Q: What does HSE give for lead zirconium oxide (PbZrO3) (space group R3c)?
A: The calculated band gap is 4.1 eV.